Simulation summary

Calculations on a Ga atom (bonded to 5 O; 3.96 Å from the defect) at an O vacancy holding two H (charge +2; as one H on metal and a hydroxyl; the missing O was bonded to 2 Ga and 1 Zn; nearest metals Ga at 1.8 Å, Ga at 2.1 Å, Zn at 2.5 Å, Ga at 2.9 Å and Ga at 3.1 Å) in amorphous oxide of Ga and Zn in the atomic ratio 5:1 with r2SCAN (remark: not checked against measurements; a learned potential made the glass; without the cell's charged background, about 0.2 eV higher per unit of positive charge; with the core hole its sign may differ) yield an initial-state Ga 1s binding energy relative to the average for gallium in the defect-free film of 0.10 eV and a change in the atom's initial-state Ga 1s binding energy on introducing the defect of 0.00 eV.